DFT results

| Compound | Functional | Remark | Single-step enthalpy barrier at 298 K from separated reactants [kJ/mol] |
|---|---|---|---|
| gas-phase reaction CoCp2 + H2 → CoCpH + CpH | ωB97M(2)//PBE0-D3(BJ) | not checked against measurements; the saddle lies below the separated products; a ground state's spin is unsure; the products need a change of spin; oxidative addition wasn't searched | 165.8 |